First-principles data

When RbCeS2 (space group No. 166) is calculated with r2SCAN+rVV10, the effective mass of electrons is 2.40 m_0.
When AcSc(BO3)2 (space group No. 148) is calculated with r2SCAN, the effective mass of electrons is 2.90 m_0.
When C11H16BrN (space group P21) is calculated with r2SCAN+rVV10, the effective mass of electrons is 7.10 m_0.
We ran r2SCAN+rVV10 on Sr5Bi3F (space group No. 140) and found that its effective mass of electrons is 0.14 m_0.
We ran r2SCAN+U on NaLi3CrSbO6 (space group C2) and found that its effective mass of electrons is 0.73 m_0.
When Tl2PaF7 (space group C2/c) is calculated with r2SCAN, the effective mass of electrons is 44.00 m_0.
When Ca2AgRuO6 (space group No. 146) is calculated with r2SCAN, the effective mass of electrons is 1.70 m_0.
We ran r2SCAN on Cs2Li2PuO4 (space group No. 12) and found that its effective mass of electrons is 38.00 m_0.
We ran r2SCAN+rVV10 on C18H22N8O2S2 (space group No. 2) and found that its effective mass of electrons is 3.00 m_0.
We ran r2SCAN on PbLa2F8 (space group C2/m) and found that its effective mass of electrons is 13.00 m_0.
When BaHo2S4 (space group No. 62) is calculated with r2SCAN+rVV10, the effective mass of electrons is 0.50 m_0.
We ran r2SCAN+rVV10 on Cs5ClF4 (space group C2/m) and found that its effective mass of electrons is 0.48 m_0.
We ran r2SCAN+rVV10 on CuGaGeTe4 (space group I-4) and found that its effective mass of electrons is 0.45 m_0.
We ran r2SCAN+U on Mn2FeTa6O18 (space group C2/m) and found that its effective mass of electrons is 2.10 m_0.
We ran r2SCAN on TaNbO4 (space group I41md) and found that its effective mass of electrons is 1.50 m_0.
When Tm2GeI2 (space group No. 166) is calculated with r2SCAN+rVV10, the effective mass of electrons is 0.35 m_0.